Simulation summary

AlB2-type niobium diboride
functional: DFT-r2SCAN
shear modulus: 210 GPa
modulus of elasticity in tension: 510 GPa
observed: Young's modulus = 637 GPa (ε, AlB2 type)